First-principles data

PBE predicts that a sheet of Ga2PbGeI2 has a density of states within about 0.2 eV of the Fermi level of 0.533 states/eV per atom.

PBE gives RuCoAl$_2$ in P4/mmm (pressure: 3 GPa) a density of states within about 0.2 eV of the Fermi level of 0.552 states/eV per atom and a mean Fermi velocity of 3.980 10⁵ m/s.

LAK gives CaMnFeP2 in I-4m2 (on the lattice of CaMnFeAs2) a density of states within about 0.2 eV of the Fermi level of 0.578 states/eV per atom, a spin polarisation near the Fermi level of 3.81 % and a largest spin moment on one atom of 3.023 μB.

r2SCAN gives PdHg$_7$ in Pmm2 a density of states within about 0.2 eV of the Fermi level of 0.308 states/eV per atom.

r2SCAN gives AlWRu in I4mm (pressure: 16 GPa) a density of states within about 0.2 eV of the Fermi level of 0.406 states/eV per atom and a mean Fermi velocity of 5.312 10⁵ m/s.

PBE gives Nb$_2$CSi in R-3m a density of states within about 0.2 eV of the Fermi level of 0.667 states/eV per atom and a mean Fermi velocity of 4.631 10⁵ m/s.

WC gives manganese(II) sulfide in P6$_3$/mmc (remark: doubtful) a density of states within about 0.2 eV of the Fermi level of 0.092 states/eV per atom.

PBE gives GeSi$_3$C$_4$ in Pm a density of states within about 0.2 eV of the Fermi level of 0.270 states/eV per atom.

rVV10 predicts that VHfS4 in C2/m has a density of states within about 0.2 eV of the Fermi level of 0.495 states/eV per atom, a spin polarisation near the Fermi level of 93.57 % and a largest spin moment on one atom of 1.070 μB.

PBEsol gives rocksalt titanium nitride in Fm-3m a density of states within about 0.2 eV of the Fermi level of 0.420 states/eV per atom and a mean Fermi velocity of 7.108 10⁵ m/s.

PBEsol predicts that Co$_3$Au in Pm-3m has a density of states within about 0.2 eV of the Fermi level of 1.051 states/eV per atom, a mean Fermi velocity of 3.427 10⁵ m/s, a spin polarisation near the Fermi level of -74.61 % and a largest spin moment on one atom of 1.786 μB.

LDA predicts that Sn2SSe3 in P3m1 (remark: doubtful: it relaxed to a cell whose proportions differ from the given one's by over 8%) has a density of states within about 0.2 eV of the Fermi level of 0.419 states/eV per atom.

WC predicts that CoPt2Fe in I-4m2 has a density of states within about 0.2 eV of the Fermi level of 0.867 states/eV per atom, a mean Fermi velocity of 3.061 10⁵ m/s, a spin polarisation near the Fermi level of -53.69 % and a largest spin moment on one atom of 2.975 μB.

r2SCAN gives LiRh$_2$Si$_2$ in P4/mbm a density of states within about 0.2 eV of the Fermi level of 0.213 states/eV per atom.

r2SCAN+rVV10 predicts that HfTi$_2$NbN$_4$ in Pmm2 (pressure: 4.5 GPa) has a density of states within about 0.2 eV of the Fermi level of 0.379 states/eV per atom.

PBE gives AuInNCl in R3m (remark: doubtful) a density of states within about 0.2 eV of the Fermi level of 0.125 states/eV per atom.